When orthorhombic AlNZr2 [Cmcm, no. 63] is calculated with r2SCAN, the ρ is 5.84 g/cm^3, the energy relative to competing phases is 53 meV per atom, the E_coh is 6.14 eV atom⁻¹ and the DOS(E_F) is 0.37 per eV per atom.

When orthorhombic CdGe3La2 [Pnma, no. 62] is calculated with r2SCAN, with independent particles, the extinction coefficient k of the film at 193 nm is 2.18 and the index of refraction of the film at 193 nm is 1.15.

When rhombohedral Ag2O11Ta4 [R-3c, no. 167] is calculated with Meep, on r2SCAN with the gap of HSE06, the metalens zone efficiency at 633 nm is 42.2 %.

We ran r2SCAN on CaTa4O11 [P6322] and found that its bulk modulus B_0 is 189 GPa.

When Sc2BiSe [P-6m2] is calculated with r2SCAN, the ρ is 6.49 g/cm^3, the energy relative to competing phases is 64 meV per atom, the E_coh is 4.49 eV atom⁻¹ and the DOS(E_F) is 0.50 per eV per atom.

When the (001) surface of Ca4GaSi3 [Pmm2] is calculated with r2SCAN, the E_surf is 0.53 J m⁻².

We ran r2SCAN on orthorhombic PtSbSi [Pbca, no. 61] and found that its total magnetic moment per atom is 0.00 Bohr magnetons per atom.

We ran r2SCAN+rVV10 on tetragonal Bi3Ca3Rh2 [P4/mmm, no. 123] and found that its ρ is 7.49 g/cm^3, its energy relative to competing phases is 32 meV per atom, its E_coh is 3.96 eV atom⁻¹ and its DOS(E_F) is 0.48 per eV per atom.

When triclinic BaBiLaO6Sr [P-1, no. 2] is calculated with r2SCAN+rVV10, the ρ is 6.80 g/cm^3, the energy relative to competing phases is 11 meV per atom and the E_coh is 5.46 eV atom⁻¹.

We ran Boltzmann equation in r2SCAN+U on monoclinic CdCuMn2O6 [C2/m, no. 12] (temperature: 300) and found that its mean fractional phonon linewidth ⟨Γ/ω⟩ at T = 300 K from r²SCAN+U is 1.3 % and its coherence fraction κ_C/κ_L at 300 K (r2SCAN+U, BTE) is 2.85 %.

We ran r2SCAN, from the Fermi surface on orthorhombic BiRhSr [Pnma, no. 62] and found that its average unscreened plasma frequency is 3.16 eV.

We ran r2SCAN on orthorhombic Be2N3P [Cmc2_1, no. 36] and found that its low-frequency dielectric constant is 8.7.